Computed values

Compound, Space group, System, Method, Remark, Result
Na2SrSe2, "P-3m1, no. 164", (11-20)-plane biaxial strain: -1%, PBEsol, -, volume 27 Å³/atom
CuZnAlSe3, "Cm, no. 8", -, PBEsol, -, formation energy -0.6 eV/atom
C7H8N4S, P21, "-3% biaxial strain in the (001) plane, other dimensions held", HSE06+D3, -, calculated smallest direct gap 3.830 eV
scandium aluminate (ScAlO3), "R-3c, no. 167", -, MACE-MPA-0+D3(BJ) (machine-learned potential), without LO-TO splitting, highest zone-center phonon 759 cm-1